Computed values

r²SCAN gives Sc4C2ON (space group I-4m2) a PDOS(E_F) of scandium 3d orbitals per eV per atom of Sc of 0.22, a PDOS(E_F) of carbon 2p orbitals per eV per atom of C of 0.83, a PDOS(E_F) of oxygen 2p orbitals per eV per atom of O of 0.051 and a PDOS(E_F) of nitrogen 2p orbitals per eV per atom of N of 0.19. r²SCAN gives Mg4Zn3 (space group R-3) a PDOS(E_F) of zinc 3d orbitals per eV per atom of Zn of 0.004. r²SCAN gives Sc3Cu8Zn (space group R3m) a PDOS(E_F) of scandium 3d orbitals per eV per atom of Sc of 1.11, a PDOS(E_F) of copper 3d orbitals per eV per atom of Cu of 0.16 and a PDOS(E_F) of zinc 3d orbitals per eV per atom of Zn of 0.006. r²SCAN+rVV10 gives Tl3InSn3S8 (space group R-3m) a PDOS(E_F) of thallium 6s orbitals per eV per atom of Tl of 0.040, a PDOS(E_F) of thallium 6p orbitals per eV per atom of Tl of 0.50, a PDOS(E_F) of indium 5s orbitals per eV per atom of In of 0.024, a PDOS(E_F) of indium 5p orbitals per eV per atom of In of 0.003, a PDOS(E_F) of tin 5s orbitals per eV per atom of Sn of 0.72 and a PDOS(E_F) of tin 5p orbitals per eV per atom of Sn of 0.043. r²SCAN gives Pt2ZrAl (space group Pnma) a PDOS(E_F) of platinum 5d orbitals per eV per atom of Pt of 0.14, a PDOS(E_F) of zirconium 4d orbitals per eV per atom of Zr of 0.58 and a PDOS(E_F) of aluminum 3p orbitals per eV per atom of Al of 0.21. r²SCAN predicts that Y(CO3)2 (space group I-42d) has a PDOS(E_F) of yttrium 4d orbitals per eV per atom of Y of 0.15, a PDOS(E_F) of carbon 2p orbitals per eV per atom of C of 0.006 and a PDOS(E_F) of oxygen 2p orbitals per eV per atom of O of 0.97. r²SCAN+rVV10 predicts that Ag5Te6 (space group C2/m) has a PDOS(E_F) of silver 4d orbitals per eV per atom of Ag of 0.15, a PDOS(E_F) of tellurium 5s orbitals per eV per atom of Te of 0.010 and a PDOS(E_F) of tellurium 5p orbitals per eV per atom of Te of 0.85. r²SCAN predicts that Ti2Ir2Au (space group P4/mbm) has a PDOS(E_F) of titanium 3d orbitals per eV per atom of Ti of 0.76, a PDOS(E_F) of iridium 5d orbitals per eV per atom of Ir of 0.21 and a PDOS(E_F) of gold 5d orbitals per eV per atom of Au of 0.053. r²SCAN gives Ti3Fe5B2 (space group P4/mbm) a PDOS(E_F) of titanium 3d orbitals per eV per atom of Ti of 0.24, a PDOS(E_F) of iron 3d orbitals per eV per atom of Fe of 0.76 and a PDOS(E_F) of boron 2p orbitals per eV per atom of B of 0.070. r²SCAN predicts that SrCoIrGe2 (space group I-4m2) has a PDOS(E_F) of strontium 4d orbitals per eV per atom of Sr of 0.18, a PDOS(E_F) of cobalt 3d orbitals per eV per atom of Co of 0.47, a PDOS(E_F) of iridium 5d orbitals per eV per atom of Ir of 0.24, a PDOS(E_F) of germanium 4s orbitals per eV per atom of Ge of 0.030 and a PDOS(E_F) of germanium 4p orbitals per eV per atom of Ge of 0.17. r²SCAN gives Zr2NbRu5Si2 (space group P4/mbm) a PDOS(E_F) of zirconium 4d orbitals per eV per atom of Zr of 0.53, a PDOS(E_F) of niobium 4d orbitals per eV per atom of Nb of 0.21, a PDOS(E_F) of ruthenium 4d orbitals per eV per atom of Ru of 0.55 and a PDOS(E_F) of silicon 3p orbitals per eV per atom of Si of 0.088. r²SCAN gives Ni3AuZn2 (space group P4/mmm) a PDOS(E_F) of nickel 3d orbitals per eV per atom of Ni of 0.50, a PDOS(E_F) of gold 5d orbitals per eV per atom of Au of 0.12 and a PDOS(E_F) of zinc 3d orbitals per eV per atom of Zn of 0.010. r²SCAN predicts that GdPb3 (space group Pm-3m) has a PDOS(E_F) of gadolinium 5d orbitals per eV per atom of Gd of 0.64, a PDOS(E_F) of gadolinium 4f orbitals per eV per atom of Gd of 0.21, a PDOS(E_F) of lead 6s orbitals per eV per atom of Pb of 0.087 and a PDOS(E_F) of lead 6p orbitals per eV per atom of Pb of 0.52. r²SCAN+rVV10 gives BiCuSnTe3 (space group P21/m) a PDOS(E_F) of bismuth 6s orbitals per eV per atom of Bi of 0.005, a PDOS(E_F) of bismuth 6p orbitals per eV per atom of Bi of 0.39, a PDOS(E_F) of copper 3d orbitals per eV per atom of Cu of 0.23, a PDOS(E_F) of tin 5s orbitals per eV per atom of Sn of 0.015, a PDOS(E_F) of tin 5p orbitals per eV per atom of Sn of 0.38 and a PDOS(E_F) of tellurium 5s orbitals per eV per atom of Te of 0.023. r²SCAN gives CoNi5Al6 (space group Cmmm) a PDOS(E_F) of cobalt 3d orbitals per eV per atom of Co of 0.42, a PDOS(E_F) of nickel 3d orbitals per eV per atom of Ni of 0.41 and a PDOS(E_F) of aluminum 3p orbitals per eV per atom of Al of 0.21. r²SCAN+rVV10 gives Ag2MgAsSe4 (space group I-4) a PDOS(E_F) of silver 4d orbitals per eV per atom of Ag of 0.17, a PDOS(E_F) of arsenic 4s orbitals per eV per atom of As of 0.67, a PDOS(E_F) of arsenic 4p orbitals per eV per atom of As of 0.047 and a PDOS(E_F) of selenium 4p orbitals per eV per atom of Se of 0.77. r²SCAN+rVV10 predicts that SrHf4Se8 (space group R-3m) has a PDOS(E_F) of strontium 4d orbitals per eV per atom of Sr of 0.15, a PDOS(E_F) of hafnium 5d orbitals per eV per atom of Hf of 0.76 and a PDOS(E_F) of selenium 4p orbitals per eV per atom of Se of 0.085. r²SCAN predicts that BaZnSbF (space group P4/nmm) has a PDOS(E_F) of barium 5d orbitals per eV per atom of Ba of 0.021, a PDOS(E_F) of zinc 3d orbitals per eV per atom of Zn of 0.006, a PDOS(E_F) of antimony 5s orbitals per eV per atom of Sb of 0.00, a PDOS(E_F) of antimony 5p orbitals per eV per atom of Sb of 0.19 and a PDOS(E_F) of fluorine 2p orbitals per eV per atom of F of 0.002. r²SCAN predicts that MoPt6Zn (space group P4/mmm) has a PDOS(E_F) of molybdenum 4d orbitals per eV per atom of Mo of 1.16, a PDOS(E_F) of platinum 5d orbitals per eV per atom of Pt of 0.45 and a PDOS(E_F) of zinc 3d orbitals per eV per atom of Zn of 0.002. r²SCAN predicts that ScWB3 (space group Cmcm) has a PDOS(E_F) of scandium 3d orbitals per eV per atom of Sc of 0.22, a PDOS(E_F) of tungsten 5d orbitals per eV per atom of W of 0.36 and a PDOS(E_F) of boron 2p orbitals per eV per atom of B of 0.065. r²SCAN gives Y6Ru5In (space group Cmmm) a PDOS(E_F) of yttrium 4d orbitals per eV per atom of Y of 0.28, a PDOS(E_F) of ruthenium 4d orbitals per eV per atom of Ru of 0.35, a PDOS(E_F) of indium 5s orbitals per eV per atom of In of 0.044 and a PDOS(E_F) of indium 5p orbitals per eV per atom of In of 0.20. r²SCAN predicts that LiScPtAl (space group F-43m) has a PDOS(E_F) of scandium 3d orbitals per eV per atom of Sc of 1.36, a PDOS(E_F) of platinum 5d orbitals per eV per atom of Pt of 0.27 and a PDOS(E_F) of aluminum 3p orbitals per eV per atom of Al of 0.91. r²SCAN gives YMg2Au2Ga2 (space group R-3m) a PDOS(E_F) of yttrium 4d orbitals per eV per atom of Y of 1.20, a PDOS(E_F) of gold 5d orbitals per eV per atom of Au of 0.10, a PDOS(E_F) of gallium 4s orbitals per eV per atom of Ga of 0.023 and a PDOS(E_F) of gallium 4p orbitals per eV per atom of Ga of 0.63. r²SCAN gives HfZrCoAs (space group P21/m) a PDOS(E_F) of hafnium 5d orbitals per eV per atom of Hf of 0.48, a PDOS(E_F) of zirconium 4d orbitals per eV per atom of Zr of 0.80, a PDOS(E_F) of cobalt 3d orbitals per eV per atom of Co of 0.64, a PDOS(E_F) of arsenic 4s orbitals per eV per atom of As of 0.010 and a PDOS(E_F) of arsenic 4p orbitals per eV per atom of As of 0.13.